Computed values

reactant-side complex in the gas-phase protolytic ligand exchange HfI4 + HN(CH3)2 → Hf(N(CH3)2)I3 + HI, singlet | PBE0-D3(BJ)//ωB97X-D3(BJ) (remark: not checked against measurements) | H(298 K) − ΣH(free reactants, 298 K) -97.6 kJ/mol